Computed values

Within r²SCAN, an O atom (bonded to 2 In and 1 Ga; 3.15 Å from the defect) at interstitial H (charge -1; as a hydroxyl; nearest metals Ga at 2.6 Å, In at 2.6 Å, In at 2.6 Å, Ga at 3.1 Å and In at 3.2 Å) in amorphous InGaO_x (In/Ga = 1/1) (remark: not checked against measurements; a learned potential made the glass; it may ionize in a larger cell; metals trap two of the electrons, and in HSE06 such forms are almost never as stable as charge +1; includes a lasting rearrangement of the glass; without the cell's charged background, about 0.2 eV higher per unit of positive charge; with the core hole its sign may differ) is found to have an initial-state O 1s binding-energy shift (relative to its element's mean in the defect-free film) of -0.09 eV and an initial-state O 1s binding-energy shift (relative to the same atom without the defect) of -0.16 eV.
An O atom (bonded to 2 Ga and 1 Zn; to 2 Ga and 2 Zn without the defect; 2.56 Å from the defect) at interstitial H (charge -1; as a hydroxyl; nearest metals Ga at 2.5 Å, Zn at 2.5 Å, Zn at 2.5 Å, Zn at 2.6 Å and Ga at 2.7 Å) in amorphous GaZnO_x (Ga/Zn = 2/1) was studied in r²SCAN (remark: not checked against measurements; a learned potential made the glass; metals trap two of the electrons; includes a lasting rearrangement of the glass; without the cell's charged background, about 0.2 eV higher per unit of positive charge; with the core hole its sign may differ), where its initial-state O 1s binding-energy shift (relative to its element's mean in the defect-free film) equals -0.39 eV and its initial-state O 1s binding-energy shift (relative to the same atom without the defect) equals -0.25 eV.
Within r²SCAN, an O atom (bonded to 4 In; 3.82 Å from the defect) at interstitial H (charge -1; as a hydroxyl; nearest metals In at 2.6 Å, In at 2.6 Å, In at 3.0 Å, In at 3.0 Å and Ga at 3.2 Å) in amorphous In-Ga oxide (In:Ga = 3:1) (remark: not checked against measurements; a learned potential made the glass; it may ionize in a larger cell; metals trap two of the electrons, and in HSE06 such forms are almost never as stable as charge +1; includes a lasting rearrangement of the glass; without the cell's charged background, about 0.2 eV higher per unit of positive charge; with the core hole its sign may differ) is found to have an initial-state O 1s binding-energy shift (relative to its element's mean in the defect-free film) of 0.17 eV and an initial-state O 1s binding-energy shift (relative to the same atom without the defect) of 0.01 eV.
Within r²SCAN, an O atom (bonded to 3 Ga; 3.01 Å from the defect) at an O vacancy (charge 0; the missing O was bonded to 1 In, 1 Ga and 1 Zn; nearest metals In at 1.3 Å, Ga at 1.7 Å, Zn at 3.2 Å, In at 3.4 Å and Zn at 3.5 Å) in amorphous oxide with a metal composition of In:Ga:Zn = 1:2:1 (remark: not checked against measurements; a learned potential made the glass; includes a lasting rearrangement of the glass; with the core hole its sign may differ) is found to have an initial-state O 1s binding-energy shift (relative to its element's mean in the defect-free film) of 0.77 eV and an initial-state O 1s binding-energy shift (relative to the same atom without the defect) of -0.31 eV.
Within r²SCAN, an O atom (of a hydroxyl; neighbours Zn at 2.12 Å (which has 4 O), In at 2.21 Å (6 O), In at 2.27 Å (4 O); H at 0.969 Å; 0.97 Å from the defect) at an O vacancy holding two H (charge +2; as one H on metal and a hydroxyl; the missing O was bonded to 1 In and 3 Zn; nearest metals In at 1.9 Å, Zn at 2.2 Å, Zn at 2.2 Å, Zn at 2.3 Å and In at 3.3 Å) in amorphous InZnO_x (In/Zn = 1/3) (remark: not checked against measurements; a learned potential made the glass; without the cell's charged background, about 0.2 eV higher per unit of positive charge; with the core hole its sign may differ) is found to have an initial-state O 1s binding-energy shift (relative to its element's mean in the defect-free film) of 1.31 eV and an initial-state O 1s binding-energy shift (relative to the same atom without the defect) of 2.11 eV.
An O atom (bonded to 3 In and 1 Zn; 3.91 Å from the defect) at interstitial H (charge +1; as a hydroxyl; nearest metals Zn at 2.4 Å, Zn at 2.5 Å, In at 2.6 Å, Zn at 2.6 Å and Zn at 3.0 Å) in amorphous InZnO_x (In/Zn = 2/1) was studied in r²SCAN (remark: not checked against measurements; a learned potential made the glass; without the cell's charged background, about 0.2 eV higher per unit of positive charge; with the core hole its sign may differ), where its initial-state O 1s binding-energy shift (relative to its element's mean in the defect-free film) equals 0.49 eV and its initial-state O 1s binding-energy shift (relative to the same atom without the defect) equals 0.04 eV.
Within r²SCAN, an O atom (bonded to 2 In and 1 Zn; to 3 In and 1 Zn without the defect; 3.09 Å from the defect) at interstitial H (charge -1; as H on metal; nearest metals Zn at 1.7 Å, In at 1.9 Å, Zn at 2.9 Å, Zn at 3.4 Å and Ga at 3.5 Å) in amorphous oxide with a metal composition of In:Ga:Zn = 2:1:3 (remark: not checked against measurements; a learned potential made the glass; usually not the lowest form at this charge; includes a lasting rearrangement of the glass; without the cell's charged background, about 0.2 eV higher per unit of positive charge; with the core hole its sign may differ) is found to have an initial-state O 1s binding-energy shift (relative to its element's mean in the defect-free film) of -0.25 eV and an initial-state O 1s binding-energy shift (relative to the same atom without the defect) of -0.21 eV.
Within r²SCAN, an O atom (bonded to 3 In and 1 Zn; 3.88 Å from the defect) at an O vacancy (charge +2; the missing O was bonded to 3 In; nearest metals In at 2.5 Å, In at 2.6 Å, In at 2.6 Å, In at 3.4 Å and In at 3.4 Å) in amorphous InZnO_x (In/Zn = 5/1) (remark: not checked against measurements; a learned potential made the glass; without the cell's charged background, about 0.2 eV higher per unit of positive charge; with the core hole its sign may differ) is found to have an initial-state O 1s binding-energy shift (relative to its element's mean in the defect-free film) of -0.05 eV and an initial-state O 1s binding-energy shift (relative to the same atom without the defect) of 0.19 eV.
An O atom (bonded to 1 Ga and 2 Zn; 3.63 Å from the defect) at an O vacancy holding one H (charge +1; as H on metal; the missing O was bonded to 1 Ga and 3 Zn; nearest metals Ga at 1.7 Å, Zn at 2.0 Å, Zn at 2.3 Å, Zn at 2.4 Å and Zn at 3.4 Å) in amorphous GaZnO_x (Ga/Zn = 1/5) was studied in r²SCAN (remark: not checked against measurements; a learned potential made the glass; without the cell's charged background, about 0.2 eV higher per unit of positive charge; with the core hole its sign may differ), where its initial-state O 1s binding-energy shift (relative to its element's mean in the defect-free film) equals -0.08 eV and its initial-state O 1s binding-energy shift (relative to the same atom without the defect) equals 0.10 eV.
Within r²SCAN, an O atom (bonded to 1 In, 1 Ga and 1 Zn; 3.43 Å from the defect) at an O vacancy (charge +2; the missing O was bonded to 1 In and 2 Ga; nearest metals Ga at 2.4 Å, In at 2.5 Å, Ga at 3.4 Å, In at 3.4 Å and Ga at 3.4 Å) in amorphous oxide with a metal composition of In:Ga:Zn = 2:3:1 (remark: not checked against measurements; a learned potential made the glass; includes a lasting rearrangement of the glass; without the cell's charged background, about 0.2 eV higher per unit of positive charge; with the core hole its sign may differ) is found to have an initial-state O 1s binding-energy shift (relative to its element's mean in the defect-free film) of -0.08 eV and an initial-state O 1s binding-energy shift (relative to the same atom without the defect) of 0.01 eV.
Within r²SCAN, an O atom (bonded to 3 Ga; 2.36 Å from the defect) at an O vacancy (charge +2; the missing O was bonded to 3 Ga; nearest metals Ga at 2.1 Å, Ga at 2.2 Å, Ga at 3.0 Å, Ga at 3.1 Å and Ga at 3.3 Å) in Ga$_2$O$_3$ (amorphous) (remark: not checked against measurements; a learned potential made the glass; without the cell's charged background, about 0.2 eV higher per unit of positive charge; with the core hole its sign may differ) is found to have an initial-state O 1s binding-energy shift (relative to its element's mean in the defect-free film) of 0.95 eV and an initial-state O 1s binding-energy shift (relative to the same atom without the defect) of 0.80 eV.
Within r²SCAN, an O atom (bonded to 3 In and 1 Zn; 2.81 Å from the defect) at an O vacancy holding two H (charge +2; as one H on metal and a hydroxyl; the missing O was bonded to 3 In and 1 Ga; nearest metals Ga at 1.8 Å, In at 2.2 Å, In at 2.5 Å, In at 2.8 Å and In at 3.6 Å) in amorphous oxide with a metal composition of In:Ga:Zn = 10:1:1 (remark: not checked against measurements; a learned potential made the glass; includes a lasting rearrangement of the glass; without the cell's charged background, about 0.2 eV higher per unit of positive charge; with the core hole its sign may differ) is found to have an initial-state O 1s binding-energy shift (relative to its element's mean in the defect-free film) of 0.73 eV and an initial-state O 1s binding-energy shift (relative to the same atom without the defect) of -0.05 eV.
An O atom (bonded to 1 In, 1 Ga and 2 Zn; 2.32 Å from the defect) at an O vacancy holding one H (charge -1; as H on metal; the missing O was bonded to 2 Ga and 2 Zn; nearest metals Zn at 1.3 Å, Ga at 1.9 Å, Ga at 2.4 Å, Zn at 2.5 Å and Zn at 2.9 Å) in amorphous oxide with a metal composition of In:Ga:Zn = 1:1:4 was studied in r²SCAN (remark: not checked against measurements; a learned potential made the glass; metals trap two of the electrons, and in HSE06 such forms are almost never as stable as charge +1; without the cell's charged background, about 0.2 eV higher per unit of positive charge; with the core hole its sign may differ), where its initial-state O 1s binding-energy shift (relative to its element's mean in the defect-free film) equals 0.02 eV and its initial-state O 1s binding-energy shift (relative to the same atom without the defect) equals 0.09 eV.
An O atom (bonded to 2 Ga and 1 Zn; to 1 In and 2 Ga without the defect; 2.58 Å from the defect) at an O vacancy (charge +2; the missing O was bonded to 2 Ga and 1 Zn; nearest metals Zn at 2.0 Å, Ga at 2.3 Å, Ga at 2.6 Å, In at 3.0 Å and Ga at 3.7 Å) in amorphous In-Ga-Zn oxide (In:Ga:Zn = 1:4:1) was studied in r²SCAN (remark: not checked against measurements; a learned potential made the glass; includes a lasting rearrangement of the glass; without the cell's charged background, about 0.2 eV higher per unit of positive charge; with the core hole its sign may differ), where its initial-state O 1s binding-energy shift (relative to its element's mean in the defect-free film) equals 0.34 eV and its initial-state O 1s binding-energy shift (relative to the same atom without the defect) equals 0.29 eV.